At the DFT (PBEsol) level, Mg5In6Ga in Immm shows a bulk modulus of 46 GPa. According to DFT (PBEsol), beta-magnesium diphosphate in C2/m has a bulk modulus of 125 GPa. At the PET-MAD-S 1.6 (machine-learned potential) level, orthorhombic Ga4La3Pd3Pt in Imm2 shows a bulk modulus of 78 GPa. According to MACE-MPA-0 (machine-learned potential), tetragonal ordered Hf0.75Zr0.25Fe in P4/mmm has a bulk modulus of 144 GPa.